Calculated properties

Crystal  Symmetry  System  Functional  Result
m-zirconium oxide  -  chlorine-on-oxygen substitution complexed with a magnesium-on-zirconium substitution, charge +3, at a 3-fold site of O, C1 symmetry, atom: the defect's Cl, with 2 O, 1 Mg and 3 Zr as neighbours  RPBE at r²SCAN's lattice  highest single-atom vibrational wavenumber with all other atoms frozen 430 cm⁻¹
monoclinic HfO2  P21/c  C on O's site next to interstitial H, charge +1, at a 3-fold site of O, C1 symmetry, atom: the defect's C, with 1 H, 1 O and 3 Hf as neighbours  DFT (r2SCAN)  highest single-atom vibrational wavenumber with all other atoms frozen 975 cm⁻¹; Einstein wavenumber along the intermediate principal axis (all other atoms fixed) 765 cm⁻¹; lowest principal Einstein frequency of the atom with the rest of the lattice held fixed 499 cm⁻¹